Relaxed structures from a DFT study of these cases:
- dimethylbis(methylcyclopentadienyl)hafnium adsorbed on a full inhibitor layer of aniline (bound by aniline → C6H6N* + ½ H2; 2.7 per nm²) on bare W(110)
- the reaction [C6H6N]* + Hf(MeCp)2Me2 → Me* + [C6H6N]Hf(MeCp)2Me* (Hf(MeCp)2Me2 = dimethylbis(methylcyclopentadienyl)hafnium) at a full inhibitor layer of aniline (bound by aniline → C6H6N* + ½ H2; 2.7 per nm²) on bare W(110)
- the reaction Hf(MeCp)2Me2 → C14H19Hf* + H* (by C-H scission; Hf(MeCp)2Me2 = dimethylbis(methylcyclopentadienyl)hafnium) at a full inhibitor layer of aniline (bound by aniline → C6H6N* + ½ H2; 2.7 per nm²) on bare W(110)
- the reaction Hf(MeCp)2Me2 → Hf(MeCp)Me2* + MeCp* (Hf(MeCp)2Me2 = dimethylbis(methylcyclopentadienyl)hafnium) at a full inhibitor layer of aniline (bound by aniline → C6H6N* + ½ H2; 2.7 per nm²) on bare W(110)
- dimethylbis(methylcyclopentadienyl)hafnium adsorbed on a full inhibitor layer of aniline (bound by aniline → C6H6N* + ½ H2; 2.7 per nm²), less one molecule per cell, on bare W(110)
- the reaction Hf(MeCp)2Me2 → C14H19Hf* + H* (by C-H scission; Hf(MeCp)2Me2 = dimethylbis(methylcyclopentadienyl)hafnium) at a full inhibitor layer of aniline (bound by aniline → C6H6N* + ½ H2; 2.7 per nm²), less one molecule per cell, on bare W(110)

They can include metastable forms and reference structures, such as a clean host or a free molecule. Learned potentials proposed many of the starting structures, and made any amorphous part.

A slab (C38H44HfN4W84), relaxed in r2SCAN+rVV10 with the first 42 atoms held:
171
Lattice="12.9382 0 0 -5.9863 11.47 0 0 0 30" pbc="T T F"
W 3.862 0.273 6
W 11.586 0.819 6
W 6.373 1.365 6
W 1.159 1.912 6
W 8.883 2.458 6
W 3.669 3.004 6
W -1.545 3.55 6
W 6.179 4.096 6
W 0.965 4.643 6
W 8.69 5.189 6
W 3.476 5.735 6
W -1.738 6.281 6
W 5.986 6.827 6
W 0.772 7.374 6
W 8.497 7.92 6
W 3.283 8.466 6
W -1.931 9.012 6
W 5.793 9.558 6
W 0.579 10.104 6
W -4.635 10.651 6
W 3.09 11.197 6
W 0 0 8.235
W 7.724 0.546 8.235
W 2.51 1.092 8.235
W 10.235 1.639 8.235
W 5.021 2.185 8.235
W -0.193 2.731 8.235
W 7.531 3.277 8.235
W 2.317 3.823 8.235
W 10.042 4.37 8.235
W 4.828 4.916 8.235
W -0.386 5.462 8.235
W 7.338 6.008 8.235
W 2.124 6.554 8.235
W -3.09 7.101 8.235
W 4.635 7.647 8.235
W -0.579 8.193 8.235
W 7.145 8.739 8.235
W 1.931 9.285 8.235
W -3.283 9.832 8.235
W 4.441 10.378 8.235
W -0.772 10.924 8.235
W 3.871 0.272 10.443
W 0.76 7.401 10.434
W 3.288 8.451 10.444
W 0.591 10.107 10.432
W 3.115 11.171 10.419
W 11.592 0.841 10.464
W 6.352 1.363 10.463
W 1.152 1.915 10.529
W 8.889 2.464 10.479
W 3.636 3.012 10.481
W -1.55 3.552 10.454
W 6.199 4.077 10.459
W 0.964 4.646 10.497
W 8.696 5.185 10.477
W 3.46 5.743 10.486
W -1.753 6.29 10.478
W 5.996 6.82 10.462
W 8.492 7.92 10.492
W -1.934 9.021 10.483
W 5.809 9.554 10.519
W -4.63 10.653 10.506
W 7.854 0.531 12.585
W 10.259 1.715 12.607
W 5.028 2.161 12.649
W 4.843 4.869 12.632
W -0.387 5.516 12.558
W -0.601 8.244 12.629
W -3.281 9.797 12.636
W 4.405 10.417 12.58
W 2.626 1.065 12.696
W -0.175 2.771 12.693
W 7.513 3.28 12.709
W 9.991 4.368 12.674
W 7.297 5.993 12.654
W 2.072 6.563 12.662
W -3.042 7.11 12.714
W 4.619 7.631 12.714
W 7.094 8.732 12.709
W 1.923 9.244 12.671
W -0.689 10.933 12.695
W 12.785 0.01 12.836
W 2.278 3.903 12.867
N 6.307 2.168 14.344
N 2.675 5.558 14.423
N 9.941 5.705 14.449
C 6.635 0.768 14.546
N 1.006 3.122 14.476
C 4.049 5.986 14.592
C -5.114 10.376 14.627
C -3.76 11.036 14.571
C 8.046 0.478 14.75
C 1.013 1.719 14.699
C 2.451 10.533 14.684
C 2.288 1.025 14.812
C 5.013 4.927 14.82
C 5.796 7.716 14.824
C 0.061 9.839 14.772
C -0.376 11.228 14.836
C 6.426 5.299 14.86
H 9.041 5.469 14.852
C 6.834 6.673 14.879
C 4.39 7.368 14.88
C 1.486 9.47 14.854
C -0.227 1.074 15.025
H -0.823 7.164 15.026
H 7.868 9.346 14.989
H 3.471 10.328 15.033
H -2.971 10.475 15.086
C 6.667 11.135 15.085
H 6.099 2.664 15.211
H 0.61 3.671 15.238
H -0.631 9.129 15.226
H 8.659 1.186 15.299
H 11.867 1.684 15.329
H 7.097 4.583 15.328
H 2.134 5.516 15.287
H 6.034 8.645 15.328
H 4.737 0.039 15.415
H 4.679 4.052 15.365
C -2.024 5.453 15.448
H 7.742 6.917 15.422
H 3.684 8.009 15.393
H 3.017 1.414 15.517
H 1.744 8.618 15.475
H 5.819 10.638 15.537
C -0.911 6.276 15.638
H 9.886 3.709 16.165
C -2.193 4.358 16.313
H 3.104 3.271 16.548
C 0.008 6.013 16.654
H 5.543 1.636 16.839
H 0.84 6.694 16.807
H -2.202 10.707 17.18
C -1.28 4.104 17.322
H 0.587 11.031 17.389
H 1.305 1.53 17.501
H 5.722 3.261 17.534
C -0.169 4.931 17.503
C 2.752 3.218 17.568
C 5.656 2.195 17.774
H -1.431 3.255 17.98
C 1.81 2.295 18.075
H 6.615 1.884 18.204
C -2.102 10.846 18.247
H 0.536 4.737 18.3
H 0.668 9.561 18.351
C 0.482 10.638 18.401
C 3.16 4.053 18.629
H 3.909 4.83 18.572
H -4.218 10.962 18.912
C -0.877 10.891 18.963
H 1.26 11.08 19.026
Hf 3.981 1.726 19.187
C -3.169 10.975 19.163
C 1.62 2.562 19.458
C 2.463 3.652 19.79
H 0.369 0.908 20.043
C -1.205 11.093 20.323
C 0.625 1.917 20.368
H -0.302 2.497 20.39
C -2.616 11.149 20.45
H 2.564 4.085 20.774
H 5.125 3.645 20.929
C 4.979 2.563 21.012
H 5.966 2.107 21.144
H -0.496 11.186 21.132
H 0.993 1.861 21.394
H -3.166 11.298 21.368
H 4.427 2.386 21.943

A slab (C38H44HfN4W84), relaxed in r2SCAN+rVV10 with the first 42 atoms held:
171
Lattice="12.9382 0 0 -5.9863 11.47 0 0 0 30" pbc="T T F"
W 3.862 0.273 6
W 11.586 0.819 6
W 6.373 1.365 6
W 1.159 1.912 6
W 8.883 2.458 6
W 3.669 3.004 6
W -1.545 3.55 6
W 6.179 4.096 6
W 0.965 4.643 6
W 8.69 5.189 6
W 3.476 5.735 6
W -1.738 6.281 6
W 5.986 6.827 6
W 0.772 7.374 6
W 8.497 7.92 6
W 3.283 8.466 6
W -1.931 9.012 6
W 5.793 9.558 6
W 0.579 10.104 6
W -4.635 10.651 6
W 3.09 11.197 6
W 0 0 8.235
W 7.724 0.546 8.235
W 2.51 1.092 8.235
W 10.235 1.639 8.235
W 5.021 2.185 8.235
W -0.193 2.731 8.235
W 7.531 3.277 8.235
W 2.317 3.823 8.235
W 10.042 4.37 8.235
W 4.828 4.916 8.235
W -0.386 5.462 8.235
W 7.338 6.008 8.235
W 2.124 6.554 8.235
W -3.09 7.101 8.235
W 4.635 7.647 8.235
W -0.579 8.193 8.235
W 7.145 8.739 8.235
W 1.931 9.285 8.235
W -3.283 9.832 8.235
W 4.441 10.378 8.235
W -0.772 10.924 8.235
W 3.87 0.272 10.443
W 0.76 7.402 10.434
W 3.287 8.451 10.445
W 0.591 10.107 10.432
W 3.114 11.171 10.419
W 11.592 0.841 10.463
W 6.352 1.364 10.463
W 1.152 1.915 10.529
W 8.889 2.464 10.48
W 3.636 3.012 10.481
W -1.55 3.552 10.453
W 6.199 4.078 10.459
W 0.964 4.646 10.497
W 8.695 5.185 10.477
W 3.459 5.743 10.486
W -1.753 6.289 10.478
W 5.995 6.82 10.462
W 8.492 7.92 10.492
W -1.934 9.02 10.483
W 5.808 9.554 10.519
W -4.63 10.653 10.506
W 7.854 0.53 12.587
W 10.26 1.713 12.606
W 5.028 2.161 12.649
W 4.844 4.869 12.633
W -0.388 5.516 12.556
W -0.601 8.244 12.629
W -3.282 9.797 12.636
W 4.407 10.416 12.579
W 2.626 1.065 12.697
W -0.175 2.77 12.693
W 7.514 3.28 12.709
W 9.99 4.368 12.673
W 7.296 5.993 12.654
W 2.071 6.565 12.661
W -3.042 7.109 12.714
W 4.618 7.632 12.715
W 7.094 8.731 12.71
W 1.922 9.246 12.672
W -0.69 10.932 12.692
W 12.787 0.009 12.836
W 2.277 3.903 12.867
N 6.305 2.168 14.344
N 2.67 5.561 14.424
N 9.94 5.706 14.448
C 6.632 0.768 14.547
N 1.004 3.12 14.476
C 4.044 5.986 14.592
C -5.113 10.374 14.626
C -3.759 11.035 14.571
C 1.012 1.717 14.698
C 2.445 10.532 14.695
C 8.042 0.476 14.753
C 2.288 1.024 14.813
C 5.005 4.924 14.82
C 5.795 7.713 14.826
C 0.055 9.84 14.772
C -0.38 11.229 14.834
C 6.418 5.293 14.855
H 9.039 5.47 14.85
C 6.831 6.667 14.878
C 4.389 7.368 14.882
C 1.479 9.471 14.86
C -0.227 1.072 15.024
H -0.817 7.158 15.024
H 7.869 9.344 14.987
H 3.463 10.325 15.046
H -2.972 10.475 15.089
C 6.667 11.132 15.083
H 6.097 2.663 15.212
H 0.609 3.669 15.238
H -0.639 9.13 15.225
H 8.656 1.188 15.298
H 11.865 1.681 15.328
H 7.089 4.575 15.319
H 2.127 5.519 15.287
H 6.035 8.64 15.331
H 4.73 0.041 15.405
H 4.669 4.051 15.368
C -2.027 5.453 15.448
H 7.739 6.907 15.423
H 3.684 8.01 15.395
H 3.014 1.413 15.522
H 1.735 8.615 15.476
H 5.82 10.635 15.537
C -0.913 6.273 15.639
H 9.876 3.714 16.168
C -2.202 4.362 16.316
H 3.087 3.285 16.558
C 0.002 6.011 16.66
H 5.519 1.627 16.828
H 0.835 6.691 16.813
H -2.19 10.703 17.151
C -1.293 4.108 17.33
H 0.588 11.021 17.409
H 1.282 1.537 17.487
H 5.696 3.247 17.532
C -0.18 4.932 17.512
C 2.734 3.221 17.577
C 5.63 2.18 17.766
H -1.449 3.26 17.988
C 1.789 2.293 18.071
H 6.588 1.867 18.196
C -2.111 10.832 18.221
H 0.521 4.739 18.312
H 0.661 9.548 18.369
C 0.47 10.625 18.418
C 3.143 4.04 18.65
H 3.894 4.815 18.604
H -4.238 10.944 18.847
C -0.899 10.872 18.959
C -3.194 10.955 19.118
H 1.237 11.068 19.055
Hf 3.957 1.705 19.179
C 1.598 2.542 19.457
C 2.443 3.625 19.805
H 0.363 0.873 20.034
C -1.251 11.063 20.315
C 0.6 1.886 20.357
H -0.335 2.453 20.365
C -2.665 11.119 20.416
H 2.544 4.045 20.794
H 5.113 3.607 20.929
C 4.966 2.525 21.006
H 5.953 2.066 21.129
H -0.557 11.148 21.137
H -3.231 11.259 21.325
H 0.957 1.841 21.388
H 4.418 2.341 21.938

A slab (C38H44HfN4W84), relaxed in r2SCAN+rVV10 with the first 42 atoms held:
171
Lattice="12.9382 0 0 -5.9863 11.47 0 0 0 30" pbc="T T F"
W 3.862 0.273 6
W 11.586 0.819 6
W 6.373 1.365 6
W 1.159 1.912 6
W 8.883 2.458 6
W 3.669 3.004 6
W -1.545 3.55 6
W 6.179 4.096 6
W 0.965 4.643 6
W 8.69 5.189 6
W 3.476 5.735 6
W -1.738 6.281 6
W 5.986 6.827 6
W 0.772 7.374 6
W 8.497 7.92 6
W 3.283 8.466 6
W -1.931 9.012 6
W 5.793 9.558 6
W 0.579 10.104 6
W -4.635 10.651 6
W 3.09 11.197 6
W 0 0 8.235
W 7.724 0.546 8.235
W 2.51 1.092 8.235
W 10.235 1.639 8.235
W 5.021 2.185 8.235
W -0.193 2.731 8.235
W 7.531 3.277 8.235
W 2.317 3.823 8.235
W 10.042 4.37 8.235
W 4.828 4.916 8.235
W -0.386 5.462 8.235
W 7.338 6.008 8.235
W 2.124 6.554 8.235
W -3.09 7.101 8.235
W 4.635 7.647 8.235
W -0.579 8.193 8.235
W 7.145 8.739 8.235
W 1.931 9.285 8.235
W -3.283 9.832 8.235
W 4.441 10.378 8.235
W -0.772 10.924 8.235
W 3.874 0.274 10.44
W 0.756 7.398 10.429
W 3.285 8.453 10.433
W 0.591 10.104 10.429
W 3.116 11.181 10.43
W 11.595 0.848 10.473
W 6.36 1.368 10.469
W 1.162 1.912 10.511
W 8.893 2.475 10.511
W 3.644 3.015 10.477
W -1.556 3.564 10.474
W 6.203 4.077 10.457
W 0.965 4.639 10.493
W 8.698 5.178 10.509
W 3.459 5.742 10.485
W -1.76 6.28 10.472
W 5.992 6.817 10.46
W 8.482 7.92 10.47
W -1.929 9.026 10.467
W 5.801 9.554 10.513
W -4.634 10.655 10.494
W -0.396 5.538 12.546
W 7.838 0.51 12.63
W 10.262 1.679 12.61
W 4.862 4.855 12.643
W 2.078 6.564 12.641
W -3.059 7.156 12.647
W -0.608 8.242 12.632
W 1.931 9.238 12.636
W -3.296 9.803 12.612
W 4.413 10.414 12.591
W 2.626 1.063 12.692
W 5.033 2.155 12.657
W -0.127 2.772 12.69
W 7.551 3.244 12.739
W 7.273 6.022 12.66
W 4.605 7.639 12.708
W 7.078 8.729 12.703
W -0.699 10.918 12.686
W 6.825 11.461 12.822
W 2.275 3.895 12.863
W 9.957 4.414 12.906
H 11.235 3.103 13.64
N 6.108 2.023 14.422
N 2.608 5.566 14.404
C 6.472 0.622 14.541
N 1.052 3.05 14.493
N -2.937 6.03 14.474
C 3.977 5.986 14.578
C -5.054 10.307 14.61
C -3.704 10.973 14.572
C 1.077 1.645 14.714
C -0.008 9.673 14.665
C 2.349 10.441 14.703
C 7.893 0.364 14.769
C 2.347 0.961 14.824
H 9.703 2.24 14.815
C 9.214 3.234 14.84
C 4.901 4.901 14.815
C 6.311 5.243 14.785
C 5.761 7.675 14.824
C 1.422 9.348 14.81
C -0.5 11.049 14.824
H 8.147 2.958 14.901
H -0.381 5.284 14.871
H 9.097 5.987 14.93
C 6.779 6.608 14.859
C 4.348 7.359 14.877
C -0.154 0.983 15.027
H 7.924 9.269 14.954
H -0.685 8.912 15.069
H 3.364 10.267 15.075
H -2.923 10.401 15.081
C 6.731 11.052 15.076
H 6.965 4.493 15.203
H 11.922 1.576 15.291
H 5.923 2.495 15.308
H 0.675 3.583 15.275
H 2.061 5.549 15.258
H 6.024 8.592 15.339
H 8.423 1.04 15.422
H 4.549 4.045 15.384
C -2.035 6.537 15.432
H 3.653 8.017 15.383
H 1.677 8.484 15.412
H 3.086 1.37 15.507
C -0.705 6.117 15.514
H 7.622 6.797 15.521
H 5.887 10.549 15.527
H -1.344 11.274 15.466
C 9.583 3.804 16.175
H 10.339 0.46 16.33
H -3.516 7.832 16.29
H -1.282 3.05 16.437
C -2.49 7.485 16.361
C 0.121 6.596 16.528
H 1.135 6.229 16.638
C 10.827 3.617 16.827
H 7.783 4.929 16.902
H 6.753 1.547 17.002
C 8.799 4.609 17.059
C 10.164 0.447 17.395
C -0.343 7.529 17.446
C -1.656 7.98 17.35
H 2.121 11.08 17.549
H 6.425 3.149 17.693
C 6.975 2.213 17.84
C 3.004 11.459 18.039
C -2.114 4.304 18.065
H -2.034 8.713 18.053
H 12.066 1.266 18.233
C 9.574 4.936 18.196
H 0.313 7.898 18.225
Hf 9.158 2.484 18.348
C 11.071 0.88 18.4
H 6.548 1.724 18.727
H -1.296 4.347 18.77
H 9.251 5.542 19.028
C 9.169 0.163 19.427
C 10.46 0.699 19.662
H 2.451 11.417 20.191
C 8.74 3.17 20.443
H 7.992 3.97 20.391
H 11.838 1.741 20.937
C 11.089 0.95 20.992
H 9.608 3.59 20.963
H 8.328 2.38 21.078
H 11.589 0.046 21.35
H 10.346 1.236 21.736

A slab (C38H44HfN4W84), relaxed in r2SCAN+rVV10 with the first 42 atoms held:
171
Lattice="12.9382 0 0 -5.9863 11.47 0 0 0 30" pbc="T T F"
W 3.862 0.273 6
W 11.586 0.819 6
W 6.373 1.365 6
W 1.159 1.912 6
W 8.883 2.458 6
W 3.669 3.004 6
W -1.545 3.55 6
W 6.179 4.096 6
W 0.965 4.643 6
W 8.69 5.189 6
W 3.476 5.735 6
W -1.738 6.281 6
W 5.986 6.827 6
W 0.772 7.374 6
W 8.497 7.92 6
W 3.283 8.466 6
W -1.931 9.012 6
W 5.793 9.558 6
W 0.579 10.104 6
W -4.635 10.651 6
W 3.09 11.197 6
W 0 0 8.235
W 7.724 0.546 8.235
W 2.51 1.092 8.235
W 10.235 1.639 8.235
W 5.021 2.185 8.235
W -0.193 2.731 8.235
W 7.531 3.277 8.235
W 2.317 3.823 8.235
W 10.042 4.37 8.235
W 4.828 4.916 8.235
W -0.386 5.462 8.235
W 7.338 6.008 8.235
W 2.124 6.554 8.235
W -3.09 7.101 8.235
W 4.635 7.647 8.235
W -0.579 8.193 8.235
W 7.145 8.739 8.235
W 1.931 9.285 8.235
W -3.283 9.832 8.235
W 4.441 10.378 8.235
W -0.772 10.924 8.235
W 3.871 0.271 10.444
W 0.759 7.403 10.436
W 3.287 8.45 10.446
W 0.587 10.105 10.428
W 3.117 11.17 10.417
W 11.593 0.838 10.463
W 6.351 1.365 10.461
W 1.152 1.915 10.53
W 8.891 2.463 10.484
W 3.64 3.014 10.481
W -1.554 3.551 10.453
W 6.197 4.08 10.456
W 0.965 4.647 10.494
W 8.695 5.185 10.484
W 3.461 5.744 10.489
W -1.753 6.286 10.476
W 5.995 6.819 10.464
W 8.492 7.922 10.487
W -1.932 9.021 10.483
W 5.808 9.555 10.517
W -4.631 10.654 10.506
W 7.841 0.517 12.572
W 10.26 1.696 12.62
W 4.858 4.86 12.639
W -0.388 5.517 12.551
W -0.61 8.223 12.641
W -3.282 9.796 12.639
W 4.401 10.424 12.588
W 2.64 1.055 12.7
W 5.037 2.152 12.656
W -0.175 2.78 12.684
W 7.501 3.268 12.723
W 10.005 4.383 12.702
W 7.293 6.013 12.665
W 2.068 6.563 12.674
W -3.054 7.112 12.707
W 4.617 7.627 12.711
W 7.094 8.741 12.702
W 1.921 9.236 12.672
W -0.687 10.926 12.7
W 12.792 0.017 12.84
W 2.281 3.899 12.856
H 9.207 3.067 13.8
N 6.263 2.126 14.373
N 1.037 3.082 14.442
N 2.651 5.569 14.431
N -2.979 5.766 14.44
C 6.617 0.724 14.537
C 4.027 5.986 14.589
C -5.052 10.353 14.622
C 2.5 10.549 14.626
C -3.698 11.018 14.584
C 8.041 0.477 14.715
C 1.057 1.679 14.673
C 0.145 9.772 14.699
C 2.338 1.007 14.819
C 4.972 4.908 14.825
C 5.798 7.689 14.829
C 1.577 9.45 14.829
C -0.361 11.147 14.829
C 6.385 5.262 14.861
H 9.072 5.582 14.904
C 6.818 6.629 14.883
C 4.39 7.362 14.882
C -0.171 1.031 15.039
H 7.924 9.319 14.978
H 3.538 10.392 14.958
H -0.511 8.998 15.106
H -2.914 10.469 15.115
C 6.732 11.1 15.096
H 6.045 2.611 15.244
H 0.689 3.645 15.213
H 8.63 1.203 15.265
H 7.052 4.544 15.333
H 2.106 5.565 15.293
H 6.05 8.616 15.331
H 11.926 1.625 15.374
H 4.612 4.052 15.389
H 3.689 8.014 15.386
H 3.045 1.421 15.534
H -1.517 3.817 15.468
C -1.992 5.892 15.474
H 7.714 6.854 15.456
H 1.838 8.632 15.493
H -1.199 11.369 15.484
H 5.901 10.601 15.576
H -2.359 7.973 15.773
C -1.286 4.775 15.922
H 8.612 3.174 16.047
C -1.775 7.119 16.104
H 10.038 0.952 16.632
H 6.62 1.299 16.89
C -0.351 4.894 16.95
C 8.732 3.349 17.109
C -0.83 7.243 17.115
H 3.773 9.782 17.158
H 0.162 4.01 17.318
H 9.488 4.059 17.418
C 10.302 0.442 17.545
C -0.104 6.132 17.534
H 1.011 10.133 17.537
H -0.649 8.207 17.578
C 6.912 1.713 17.843
C 4.18 10.531 17.822
C 7.962 2.682 18.056
H 0.629 6.23 18.326
C 1.291 10.053 18.596
C 10.82 1.067 18.707
H 1.8 9.092 18.724
H 11.026 2.122 18.814
C 6.282 1.438 19.079
C 4.613 10.29 19.146
Hf 8.515 0.358 19.227
H 5.434 0.787 19.223
H 0.361 10.016 19.175
H 3.92 8.28 19.424
C 8.052 2.826 19.492
H 5.653 8.494 19.647
C 10.996 0.065 19.69
C 4.678 8.959 19.816
H 8.753 3.472 20
C 6.981 2.13 20.093
H 11.351 0.219 20.699
H 4.538 9.041 20.894
H 6.757 2.105 21.147
C 2.488 11.384 21.424
H 3.034 10.473 21.684
H 1.452 11.25 21.754
H 8.899 0.723 22.031

A slab (C38H44HfN4W84), relaxed in r2SCAN+rVV10 with the first 42 atoms held:
171
Lattice="12.9382 0 0 -5.9863 11.47 0 0 0 30" pbc="T T F"
W 3.862 0.273 6
W 11.586 0.819 6
W 6.373 1.365 6
W 1.159 1.912 6
W 8.883 2.458 6
W 3.669 3.004 6
W -1.545 3.55 6
W 6.179 4.096 6
W 0.965 4.643 6
W 8.69 5.189 6
W 3.476 5.735 6
W -1.738 6.281 6
W 5.986 6.827 6
W 0.772 7.374 6
W 8.497 7.92 6
W 3.283 8.466 6
W -1.931 9.012 6
W 5.793 9.558 6
W 0.579 10.104 6
W -4.635 10.651 6
W 3.09 11.197 6
W 0 0 8.235
W 7.724 0.546 8.235
W 2.51 1.092 8.235
W 10.235 1.639 8.235
W 5.021 2.185 8.235
W -0.193 2.731 8.235
W 7.531 3.277 8.235
W 2.317 3.823 8.235
W 10.042 4.37 8.235
W 4.828 4.916 8.235
W -0.386 5.462 8.235
W 7.338 6.008 8.235
W 2.124 6.554 8.235
W -3.09 7.101 8.235
W 4.635 7.647 8.235
W -0.579 8.193 8.235
W 7.145 8.739 8.235
W 1.931 9.285 8.235
W -3.283 9.832 8.235
W 4.441 10.378 8.235
W -0.772 10.924 8.235
W 3.865 0.26 10.439
W 11.591 0.831 10.445
W 6.204 4.093 10.421
W 0.773 7.407 10.446
W 0.572 10.107 10.449
W 6.367 1.359 10.464
W 1.155 1.91 10.533
W 8.887 2.464 10.469
W 3.663 2.996 10.504
W -1.553 3.542 10.456
W 0.973 4.637 10.486
W 8.702 5.187 10.48
W 3.47 5.74 10.493
W -1.743 6.286 10.471
W 5.991 6.822 10.465
W 8.486 7.919 10.467
W 3.273 8.455 10.455
W -1.939 9.015 10.46
W 5.793 9.559 10.511
W -4.635 10.654 10.499
W 3.081 11.183 10.474
W -0.381 5.491 12.54
W 10.223 1.67 12.596
W 5.046 2.164 12.599
W 7.558 3.218 12.61
W 4.908 4.835 12.649
W 2.111 6.528 12.634
W -3.313 9.788 12.606
W 4.417 10.41 12.594
W 7.734 0.486 12.676
W 2.606 1.041 12.713
W -0.174 2.765 12.683
W 10.03 4.389 12.738
W 7.301 6.034 12.657
W -3.061 7.119 12.664
W 4.633 7.633 12.729
W -0.595 8.22 12.664
W 7.089 8.746 12.689
W -0.773 10.945 12.668
W 12.786 0.024 12.842
W 1.933 9.249 12.77
W 2.289 3.882 12.882
C 9.268 2.995 14.372
N 2.651 5.547 14.429
N -2.998 5.873 14.445
N 1.03 3.058 14.458
H 9.681 1.943 14.552
H 8.181 2.796 14.624
C 4.038 5.92 14.592
C -5.137 10.348 14.606
C -3.766 10.979 14.594
C 1.028 1.651 14.668
C 0.439 8.708 14.731
C -0.733 9.567 14.695
C 2.294 0.967 14.833
C 4.956 4.817 14.81
C 6.377 5.157 14.753
H 9.006 5.848 14.84
C 5.855 7.589 14.833
C 1.876 10.732 14.825
H -0.716 4.675 14.9
C 6.857 6.514 14.869
C 4.447 7.28 14.891
C 1.76 9.27 14.911
H 7.828 9.298 14.918
C -0.578 11.003 14.914
C -0.217 1.032 15.028
C 6.715 0.07 15.14
H 7.046 4.383 15.114
H 0.31 7.706 15.128
H -1.648 9.141 15.088
C 6.654 11.1 15.091
H 9.647 3.547 15.244
H -3.029 10.422 15.174
H 2.82 11.116 15.179
H 11.9 1.663 15.343
H 0.719 3.589 15.266
H 2.098 5.599 15.283
H 4.605 0.027 15.447
H 4.608 3.962 15.384
H 3.782 7.94 15.421
H 6.119 8.501 15.355
C -2.113 6.145 15.513
H 7.693 6.689 15.547
H 5.799 10.603 15.532
H 2.988 1.368 15.568
H 2.415 8.763 15.608
H 6.043 1.818 15.739
C -0.911 5.447 15.651
N 6.85 1.22 15.904
H 10.005 0.827 16.063
H -3.367 7.66 16.38
C -2.447 7.093 16.491
C -0.075 5.676 16.742
H 0.833 5.093 16.869
H 6.35 4.108 16.977
C 9.81 0.746 17.119
H 3.215 10.09 17.369
H 4.498 2.263 17.626
C -1.6 7.337 17.563
C -0.409 6.628 17.699
H 10.215 2.816 17.833
H 0.741 10.03 17.775
C 3.415 11.057 17.806
Hf 7.485 1.268 17.925
C 6.331 3.51 17.875
H 8.78 4.844 18.011
C 9.908 1.804 18.052
H -0.699 11.007 18.058
C 5.346 2.557 18.226
H -1.863 8.097 18.291
C 0.34 10.857 18.375
H 0.245 6.814 18.542
C 7.283 3.589 18.918
C 8.402 4.577 19
C 3.286 11.372 19.185
C 9.597 1.27 19.329
H 0.316 10.525 19.417
C 5.683 2.033 19.492
H 8.054 5.501 19.471
H 9.239 4.206 19.595
C 6.879 2.661 19.915
H 2.41 9.557 19.906
H 5.14 1.273 20.03
H 9.604 1.816 20.26
C 2.978 10.407 20.281
H 3.904 10.023 20.718
H 7.385 2.483 20.852
H 2.404 10.874 21.083
